Fe5Al4Si in P4/mmm by PET-OMat-S (machine-learned potential) → bulk modulus 176 GPa
cubic Al2OTi6 in Fm-3m, same cell size and shape as Ti6In2O by DFT (r2SCAN) → bulk modulus 107 GPa